DFT results

## GaAlBAs₃ (Imm2, No. 44)
GGA-PBEsol results
volume: 19.5 Å³/atom